Within DFT-PBEsol, Ba₃SrMg₂Si₄O₁₄ in Cm, monoclinic (uniaxial strain ε = +2% along [010]) is found to have a total energy per atom referenced to zero strain of 2.159 meV per atom and a tension-positive uniaxial stress of 2.459 GPa. tantalum nitride in P6̄2m, hexagonal was studied in DFT (LDA) (remark: doubtful: the average over energy may be far from the value at the Fermi level itself, and can even change the other way), where its electronic DOS in a window of about ±0.2 eV centered on the Fermi energy equals 0.104 states/eV per atom. Ca₂LaNbO₆ in P2₁/c, monoclinic (uniaxial strain ε = +0.5% along [001]) was studied in PET-MAD-S 1.6 (machine-learned potential), where its average volume per atom equals 13.9 A^3/atom. Within DFT-r2SCAN, K₂Pb₂AsP in R3m, rhombohedral is found to have an average volume per atom of 32.6 A^3/atom. Within DFT-r2SCAN, HfZrNbSb in I4/mmm, tetragonal (lattice fixed to that of ZrTiNbSb) is found to have an electronic DOS in a window of about ±0.2 eV centered on the Fermi energy of 0.532 states/eV per atom. Within vdW-DF, Ca₃Ag₄In₂ in C2/m, monoclinic (remark: doubtful: it includes the strain energy of another functional's geometry) is found to have a formation energy of -0.35 eV atom⁻¹. Within PET-OMat-S (machine-learned potential), AgPb2As3 in Cc is found to have a formation energy of 0.14 eV atom⁻¹. LuAu₃As₂ in C2/m, monoclinic was studied in DFT-PBEsol, where its average volume per atom equals 19.6 A^3/atom. Within DFT-PBEsol, ScZr₅ in Cm, monoclinic is found to have a ΘD (elastic) of 314.0 K. Within DFT-r2SCAN, GdSCl in P4/nmm, tetragonal is found to have a largest local spin magnetic moment μ_spin of 6.767 Bohr magnetons. Within DFT (LDA), Co₄Pt₅Ni in P4/mmm, tetragonal (P = 1.5 GPa) is found to have an electronic DOS in a window of about ±0.2 eV centered on the Fermi energy of 1.224 states/eV per atom, a spin polarization near the Fermi level of -50.77 % and a largest local spin magnetic moment μ_spin of 1.837 Bohr magnetons. Within BEEF-vdW, SrSc₂InGe in I4mm, tetragonal is found to have an average volume per atom of 27.2 A^3/atom. C₄H₁₁NO₂Te in Pmn2₁, orthorhombic (P = 6 GPa) was studied in r2SCAN+D3(BJ), where its distance from H to its farthest first-shell neighbor equals 1.093 Å and its ΔV/V0 equals -20.66 %. Within SevenNet-0 (machine-learned potential), Pb₇Si in P4̄m2, tetragonal (remark: doubtful: it relaxed to a cell whose proportions differ from the given one's by over 8%) is found to have an average volume per atom of 40.4 A^3/atom. Within DFT-HSE06, AlGaNAs in Pmm2, orthorhombic (Pmm2-type order, 67% pairs of dissimilar atoms) (remark: doubtful: it includes the strain energy of another functional's geometry) is found to have a total energy with respect to the Pmm2 configuration with 44% unlike-atom pairs of -4.869 meV per atom. Within DFT-PBEsol, KNaBeGeF₆ in R3, rhombohedral is found to have a formation energy of -2.67 eV atom⁻¹.